Computed values

- methylated amorphous SiO₂ with 2.8 Si-CH₃/nm² and 1.4 OH/nm² (model of SiOCH), reaction [CO2]H* + RuO4 → [CO2]ORuO2(OH)* at a full inhibitor layer of HCOOH (bound by HCOOH + OH* → CHO2* + H2O; 1.4 per nm²), less one molecule per cell,, 1.45 nm² cell, gas at 10 Pa: transition-state theory on HSE06-D3(BJ)//r2SCAN+rVV10 (remark: not checked against measurements; one patch of a glass that a learned potential made; the slab may have a lower form; with estimated vibrations) log₁₀ of the net reaction rate per surface site (s⁻¹) at 150 °C, side reactions ignored -2.5, log₁₀ of the net reaction rate per surface site (s⁻¹) at 250 °C, side reactions ignored -2.0, log₁₀ of the net reaction rate per surface site (s⁻¹) at 350 °C, side reactions ignored -1.5
- amorphous Si₃N₄, surface groups: 4.3 NH₂/nm² + 4.3 NH/nm², reaction N-H* + EtI → N-C2H5* + HI (EtI = iodoethane), 1.16 nm² cell, gas at 10 Pa: transition-state theory on r2SCAN+rVV10 (remark: this method missed its lab check on sticking probabilities; its edge-sharing tetrahedra may be unusually reactive; one patch of a glass that a learned potential made; the adsorbed product is no minimum; the slab has a lower form) log₁₀ of the net reaction rate per surface site (s⁻¹) at 150 °C, side reactions ignored -8.1, log₁₀ of the net reaction rate per surface site (s⁻¹) at 250 °C, side reactions ignored -6.5, log₁₀ of the net reaction rate per surface site (s⁻¹) at 350 °C, side reactions ignored -5.4, log₁₀ of the net reaction rate per surface site (s⁻¹) at 450 °C, side reactions ignored -4.6